Computed values

β-silicon nitride (space group P6$_{3}$/m), Fe dopant on a Si site (Fe$_{Si}$), charge -2, spin 2, about Cs symmetry, nucleus: N with 2 Si at 1.64 to 1.65 Å and 1 Fe at 1.95 Å, 1.95 Å from the atom with the most spin, mean of 2 alike | r2SCAN on HSE06 geometries (remark: in a test radical the isotropic part was over 25% off the all-electron value) | isotropic ¹⁴N hfcc 2.41 MHz | axial part b of the ¹⁴N hyperfine interaction (A∥ = a$_{iso}$ + 2b) -0.61 MHz